Computed values

With r2SCAN, we obtain for orthorhombic Pr₄C₂Cl₅ (space group Immm, No. 71) a Drude plasma energy ħΩ_p of 1.97 eV, a root mean square (RMS) electron velocity on the Fermi surface of 4.31 ×10⁵ m/s, a ρ0 × λ of 63.7 ×10⁻¹⁶ Ω m², a minimum plasma frequency of 0.41 eV, an ωp,max of 3.26 eV and a resistivity–mean free path product along the best axis of 24.1 ×10⁻¹⁶ Ω m².
Calculations on orthorhombic TiCuZn₆ (space group Amm2, No. 38) with r2SCAN yield a Drude plasma energy ħΩ_p of 3.39 eV, a root mean square (RMS) electron velocity on the Fermi surface of 4.20 ×10⁵ m/s, a ρ0 × λ of 20.0 ×10⁻¹⁶ Ω m², a minimum plasma frequency of 3.09 eV, an ωp,max of 3.64 eV and a resistivity–mean free path product along the best axis of 18.0 ×10⁻¹⁶ Ω m².